First-principles data

K$_5$RbTe$_2$F$_2$ (#139) / PBEsol / mean electron effective mass: 0.26 electron masses
InGaAl2N3P (Pm) / HSE06 / formation energy: -0.5 eV per atom
Cd$_3$ZnTe$_3$S (#25), ε_[001] = +2%, uniaxial / PBEsol+D3 (remark: without LO-TO splitting) / highest zone-center phonon frequency: 286 cm⁻¹
Li$_3$O (#162) / r2SCAN / volume: 15 Å³ per atom
aluminum arsenate (AlAsO$_4$) (#141) / vdW-DF-cx / hole mass (harmonic mean over directions): 1.687 m_e
TaTiC (#59) / r2SCAN / density of states within about 0.2 eV of the Fermi level: 0.574 states/eV per atom / Drude plasma energy (mean over directions): 4.206 eV / resistivity times mean free path, ρλ (mean over directions): 11.48 10⁻¹⁶ Ω m²
KSnAs (#156) / r2SCAN / hole mass (harmonic mean over directions): 0.382 m_e
ScAl$_3$N$_4$ (#38) / mBJ / calculated band gap: 4.2 eV
BaIrNiAu (#160) / PBEsol+DMFT / largest lasting moment of a d shell in the paramagnet: 0.185 μB / largest instantaneous moment of a d shell: 1.000 μB / mass enhancement of the quasiparticles: 1.322
Y2AlC (R-3m) / PET-OMat-S (machine-learned potential) (remark: without LO-TO splitting) / highest zone-center phonon frequency: 452 cm⁻¹
Lu$_3$CuO$_6$ (#2) / HSE06 / calculated smallest direct gap: 2.468 eV
AgCuZnSiSe4 (I-4), +1% biaxial strain in the (100) plane / LDA / lowest optical phonon at the zone centre (negative if imaginary): 47.64 cm⁻¹